Q: What does hybrid DFT (HSE06) give for CaNiN in P4₂/mmc?
A: The lowest optical-branch frequency at the BZ center (negative for an imaginary mode) is 118.5 cm-1.

Q: What does hybrid DFT (HSE06) give for SrPtSi₃ in I4mm?
A: The lowest optical-branch frequency at the BZ center (negative for an imaginary mode) is 124.8 cm-1.

Q: What does EAM (force field) give for TiCu₂Al in Fm3̄m (+1.6% (001) biaxial strain, out-of-plane dimension fixed)?
A: The lowest optical-branch frequency at the BZ center (negative for an imaginary mode) is 142.9 cm-1.

Q: What does DFT (r2SCAN) give for Hg2Ga2O5 in R3m?
A: The lowest optical-branch frequency at the BZ center (negative for an imaginary mode) is 17.52 cm-1.

Task: estimate the SevenNet-l3i5 (machine-learned potential) result for MgTaIr2 in P4/mmm.
Answer: lowest optical-branch frequency at the BZ center (negative for an imaginary mode) 83.17 cm-1

Q: What does DFT (r2SCAN) give for PbCdSe2 in R-3m (-1% uniaxial strain along [0001])?
A: The lowest optical-branch frequency at the BZ center (negative for an imaginary mode) is 57.08 cm-1, the directionally averaged lattice thermal conductivity κL at room temperature is 1.170 W/m·K, the κ_lat ⊥ c at room temperature is 1.102 W/m·K, the lattice contribution to the c-axis thermal conductivity at room temperature is 1.304 W/m·K and the mean phonon thermal conductivity κph at room temperature, excluding phonon-isotope scattering is 1.172 W/m·K.

Q: What does PET-OMat-S (machine-learned potential) give for Ba₂Mg₂As₂O in P6₃/mmc?
A: The lowest optical-branch frequency at the BZ center (negative for an imaginary mode) is 42.48 cm-1, the directionally averaged lattice thermal conductivity κL at room temperature is 2.978 W/m·K, the κ_lat ⊥ c at room temperature is 3.302 W/m·K, the lattice contribution to the c-axis thermal conductivity at room temperature is 2.332 W/m·K and the mean phonon thermal conductivity κph at room temperature, excluding phonon-isotope scattering is 3.001 W/m·K.

Q: What does r²SCAN+D3(BJ) give for Zr₂SnPtSe₈ in P3m1?
A: The lowest optical-branch frequency at the BZ center (negative for an imaginary mode) is 16.57 cm-1.